{"compound": "CoPb2", "space_group": "I4/mcm", "method": "PBEsol+DMFT", "maximum dynamically screened moment of a d shell in the paramagnetic state [μ_B]": 0.463, "largest instantaneous d-electron local moment [μ_B]": 1.479, "m*/m_band": 1.698}
{"compound": "TiZn2Ge", "space_group": "P4/mmm", "system": "cell parameters taken from HfZn2Ge", "method": "PBEsol+DMFT", "maximum dynamically screened moment of a d shell in the paramagnetic state [μ_B]": 0.199, "largest instantaneous d-electron local moment [μ_B]": 1.712, "m*/m_band": 1.184}
{"compound": "AgCuBr6", "space_group": "P312", "method": "PBEsol+DMFT", "maximum dynamically screened moment of a d shell in the paramagnetic state [μ_B]": 0.009, "largest instantaneous d-electron local moment [μ_B]": 0.265, "m*/m_band": 1.000}
{"compound": "TaNb2W3", "space_group": "P4/mmm", "method": "PBEsol+DMFT", "maximum dynamically screened moment of a d shell in the paramagnetic state [μ_B]": 0.026, "largest instantaneous d-electron local moment [μ_B]": 1.703, "m*/m_band": 1.022}
{"compound": "TiSSe", "space_group": "P3m1", "method": "PBEsol+DMFT", "maximum dynamically screened moment of a d shell in the paramagnetic state [μ_B]": 0.081, "largest instantaneous d-electron local moment [μ_B]": 1.480, "m*/m_band": 1.065}
{"compound": "Pd2Ga2Ge", "space_group": "P-3m1", "method": "PBEsol+DMFT", "maximum dynamically screened moment of a d shell in the paramagnetic state [μ_B]": 0.013, "largest instantaneous d-electron local moment [μ_B]": 0.750, "m*/m_band": 1.011}
{"compound": "Mn3HgTe4", "space_group": "P1", "system": "uniaxial strain ∥ [010]: +1.5%", "method": "PBEsol+DMFT", "maximum dynamically screened moment of a d shell in the paramagnetic state [μ_B]": 4.812, "largest instantaneous d-electron local moment [μ_B]": 4.832}
{"compound": "Ti2HfN3", "space_group": "Immm", "method": "PBEsol+DMFT", "maximum dynamically screened moment of a d shell in the paramagnetic state [μ_B]": 0.126, "largest instantaneous d-electron local moment [μ_B]": 1.446, "m*/m_band": 1.201}
{"compound": "PtRh", "space_group": "R-3m", "method": "PBEsol+DMFT", "maximum dynamically screened moment of a d shell in the paramagnetic state [μ_B]": 0.192, "largest instantaneous d-electron local moment [μ_B]": 1.302, "m*/m_band": 1.155}
{"compound": "Ti2Co", "space_group": "I4/mmm", "system": "at 2 GPa", "method": "PBEsol+DMFT", "maximum dynamically screened moment of a d shell in the paramagnetic state [μ_B]": 0.322, "largest instantaneous d-electron local moment [μ_B]": 1.650, "m*/m_band": 1.421}
{"compound": "Ni2In2Sb", "space_group": "P-3m1", "method": "PBEsol+DMFT", "maximum dynamically screened moment of a d shell in the paramagnetic state [μ_B]": 0.036, "largest instantaneous d-electron local moment [μ_B]": 0.933, "m*/m_band": 1.173}
{"compound": "Nb2C", "space_group": "P-3m1", "system": "uniaxial strain ∥ [0001]: -1.2%", "method": "PBEsol+DMFT", "maximum dynamically screened moment of a d shell in the paramagnetic state [μ_B]": 0.000, "largest instantaneous d-electron local moment [μ_B]": 1.682, "m*/m_band": 1.076}